Simulation summary

Crystal; Symmetry; Case; Functional; Result
MgZn3Se2Te2; Cmm2, #35; -; r²SCAN; me* 0.15 mₑ
Zr6C; P-31m, #162; -; PBEsol; volume 20.4 Å3/atom
CdAs2; I4122; +1% biaxial strain in the (110) plane; mBEEF; "median photon energy hν for optical transitions 3.303 eV; energy difference ΔE with respect to the unstrained lattice 1.124 meV per atom; average in-plane stress (tensile positive) 0.936 GPa"
GeSn5N8; F-43m, #216; -; PET-OMAD-S (machine-learned potential); volume 12.6 Å3/atom
Ge2H6Zn; P21/c; -; rVV10; volume 13.7 Å3/atom
YRu3B2; P6/mmm; on the lattice of URu3B2; LDA; DOS within ~0.2 eV of EF 0.601 states/eV per atom
LiAg2PSe4; I-4; -; PET-MAD-S 1.6 (machine-learned potential); lowest optical phonon frequency at Γ (imaginary shown as negative) 21.06 cm⁻¹
Ba3In2O6; I4/mmm; -; SCAN0; "calculated smallest valence-to-conduction band gap at the same k-point 3.712 eV; median photon energy hν for optical transitions 10.35 eV"
MgAl2SiO6; R-3, #148; -; TASK; me* 0.43 mₑ
Sc3P2Bi; P63/mmc, #194; -; MACE-MPA-0 (machine-learned potential); formation enthalpy -1.25 eV atom⁻¹
Ga2Al2P3Sb; Cm; -; r²SCAN; "longitudinal sound speed in the polycrystalline material 6.111 km s⁻¹; polycrystalline transverse sound velocity 3.546 km s⁻¹; Debye temperature from elastic constants 415.9 K"
HfIrAg; Cmcm; -; r²SCAN; bulk modulus K 178 GPa